Computed values

Tl dissolved in Cu at 325 °C / VASP (PBE) / Eb(solute–vacancy) 0.387 eV / migration barrier for solute–vacancy exchange 0.159 eV / ΔV_rel(solute) 13.7 Å^3 / log₁₀[D_solute/(cm² s⁻¹)] -14.32
Sb dissolved in Cu at 265 °C / VASP (PBE) / Eb(solute–vacancy) 0.511 eV / effective attempt frequency 3.14 THz / diffusion activation energy Q_solute 1.40 eV / log₁₀[D_solute/(cm² s⁻¹)] -15.13
Sb-doped Rh (dilute limit, −1.5 GPa, 150 °C) / VASP (PBE) (remark: positive pressure is hydrostatic tension) / Eb(solute–vacancy) 0.348 eV / migration barrier for solute–vacancy exchange 0.801 eV / ΔV_rel(solute) 5.92 Å^3 / log₁₀[D_solute/(cm² s⁻¹)] -37.42
Sn-doped Cu (dilute limit, −1.5 GPa, 400 °C) / our DFT code (LDA) (remark: positive pressure is hydrostatic tension) / Eb(solute–vacancy) 0.465 eV / ΔV_rel(solute) 10.2 Å^3 / effective attempt frequency 3.41 THz / log₁₀[D_solute/(cm² s⁻¹)] -15.97
Sb-doped Ir (dilute limit, +0.9 GPa, 800 °C) / our DFT code (LDA) (remark: positive pressure is hydrostatic tension) / Eb(solute–vacancy) 0.524 eV / ΔV_rel(solute) 4.91 Å^3 / effective attempt frequency 2.29 THz / log₁₀[D_solute/(cm² s⁻¹)] -18.96